Calculated properties

Calculations on the reaction Ir(MeCp)(chd)* → Ir(cyclo[CH2CHCHCHCHCH])(MeCp)* + H* on Ir(111) precovered with 5.0 O per nm² (1.61 nm² cell, chd: 1,3-cyclohexadiene) with rev-vdW-DF2 (remark: this method missed its lab check on clean surfaces' barriers; any barrier to entering the layer is left out) yield an energy of the transition state relative to the gas-phase reactant of -0.99 eV.

Calculations on the gas-phase reaction TiCl4(OMe2) → TiCl4 + Me2O with a collision-limit estimate on r2SCAN-D4//PBE0-D3(BJ) (remark: not checked against measurements; at the collision or kT/h limit) yield a log10 of an upper bound on the high-pressure rate constant in s⁻¹ (200 °C) of 13.0.

Calculations on Mn at the Ir(111)/α-quartz SiO2(0001) coincidence interface with O-terminated SiO2 (one solute atom per 0.83 nm², matched at 13:4 surface cells, rotated by 13.9°, SiO2 strained by -0.4% and -0.4%) with RPBE (remark: not checked against measurements; an idealized interface, with no sites tried inside the SiO2; the partner has distorted; a lower, rearranged form isn't counted) yield a segregation energy from a substitutional site in bulk Ir (negative if bound) (most stable site) of -1.01 eV.

Calculations on PF* → F* + P* on Si-terminated tetragonal MoSi2(112) with rev-vdW-DF2 (remark: this method missed its lab check) yield an activation barrier from the adsorbed reactant of 0.39 eV.

Calculations on electron-induced dipolar dissociation (DD) of an isolated CaF molecule into Ca⁺ and F⁻ with r2SCAN-D4//ωB97X-D3(BJ) (remark: not checked against measurements) yield a thermochemical threshold energy at 0 K of 8.43 eV.

Calculations on a Zn atom (bonded to 4 O at 1.91 to 2.02 Å) in amorphous Ga-Zn oxide (Ga:Zn = 1:1) (defect-free, quenched sample 2) with HSE06 on r2SCAN geometries (remark: such values missed their lab check; a learned potential made the glass) yield a quadrupole coupling C_Q of ⁶⁷Zn of 21.1 MHz.

Calculations on As on N's site in beta-Si3N4 in P63/m (on the N site with 3 Si neighbours at a mean 1.74 Å, net spin 1 μB at charge -1 and 0 μB at charge -2, in a metastable form at charge -2) with r²SCAN (remark: one charge is never the lowest (negative U); such barriers missed their lab check, and real ones can be far lower) yield a classical capture barrier from the configuration-coordinate curves (electron capture at charge -1) of 0.22 eV, a Marcus capture barrier (electron capture at charge -1) of 0.19 eV and a Marcus capture barrier (hole capture at charge -2) of 1.31 eV.

Calculations on the etch step (*O)Si(CH3)3 + SF4(g) → (*O)SiF(CH3)2 + CH3(SF3)(g) (SF4 replacing CH3) on methyl-capped low-cristobalite SiO2(101) with 2.4 trimethylsiloxyl groups and 2.4 OH per nm² (1.63 nm² cell) with HSE06-D3(BJ)//r2SCAN+rVV10 (remark: not checked against measurements; a better way to the gas may need less) yield a desorption energy of the gaseous product of 0.59 eV.